First-principles data

crystal	case	functional	remark	⁶⁷Zn NQCC (C_Q) [MHz]
amorphous InGaZnO4 generated with a cooling rate of 270 K/ps	Zn atom (bonded to 4 O; 3.25 Å from the defect) at interstitial H (charge +1; as a hydroxyl; nearest metals Zn at 2.3 Å, In at 2.6 Å, Ga at 2.6 Å, Zn at 2.7 Å and In at 3.0 Å)	HSE06 on r2SCAN geometries	such values missed their lab check; a learned potential made the glass; the sign means little, as η is near 1	-19.1